Formula  Symmetry  Case  Method  Remark  First-shell Os bond distance (max.) [Å]  (100) out-of-plane strain [%]
orthorhombic Mn$_2$OsSi  Pmmm, No. 47  +2.4% equibiaxial strain in (100)  DFT-PBEsol  doubtful  2.536  -1.965